Computed values

We ran r2SCAN ΔSCF on r2SCAN+rVV10 geometries on a Si atom (in H5Si2; bonded to 2 H and Si, and to O of the surface) of reacted Si2H6 (split into H5Si2 (on Hf and O) and H (on Hf)) on clean (001) face of HfO2 in the monoclinic phase (coverage 0.95 per nm²) (remark: not checked against measurements; the surface is metastable, as it has a lower form; other products may be lower) and found that its Si 2p3/2 core-level shift (CLS) from the line of Si with bonds to 3 H and to Si in gas-phase Si2H6 is 0.47 eV, its initial-state Si 2p3/2 CLS vs. Si with 3 H and one Si as nearest neighbors in Si2H6 vapor is 1.81 eV and its core-hole screening contribution to the Si 2p3/2 binding energy shift with respect to Si bound to 3 H and another Si in gaseous Si2H6 is -1.34 eV.